Formula  Space group  System  Theory  Remark  Surface energy [J/m2]
Ag2Al  C2/c  (001) surface, 6.9 Å film  EAM (force field)  -  1.0
Sn2Au3Ge2  C2/m, monoclinic  (0 0 1) surface plane, 12.5 Å thick film  r²SCAN  -  0.8
SnPb2S2Te  P-3m1, trigonal  (10-10) surface plane, 11.1 Å thick film  r²SCAN  doubtful: the cell's symmetry or starting geometry may have kept it from a lower structure  0.3
CoCr2B2  P4/mbm, tetragonal  (1 0 1) surface plane, 9.1 Å thick film  BEEF-vdW  doubtful: it includes the strain energy of another functional's geometry  3.6
V2HfP  Cmcm, orthorhombic  (1 0 0) surface plane, 5.0 Å thick film  HISS  doubtful: it includes the strain energy of another functional's geometry  2.9
BaTeI  Immm  (010) surface, 9.7 Å film  GGA-PBEsol  -  0.1
Ni2Pt3Co  C2/m, monoclinic  (1 0 0) surface plane, 6.5 Å thick film  rev-vdW-DF2  doubtful: it includes the strain energy of another functional's geometry  1.9
Sn5Ag  Cmmm, orthorhombic  (0 1 0) surface plane, 14.7 Å thick film  MS-B86bl  doubtful: it includes the strain energy of another functional's geometry  0.3
Al5Ag3  Cm, monoclinic  (0 1 0) surface plane, 5.8 Å thick film  HSE  doubtful: it includes the strain energy of another functional's geometry  0.9
Fe2Mn  Fmmm, orthorhombic  (0 0 1) surface plane, 6.0 Å thick film  LDA  doubtful: it includes the strain energy of another functional's geometry  3.4
BaMgAg  Pnma  (001) surface, 17.9 Å film  GGA-PBEsol  -  0.6
AuRbC2  P4/mmm, tetragonal  (1 1 0) surface plane, 6.3 Å thick film  r²SCAN  -  0.2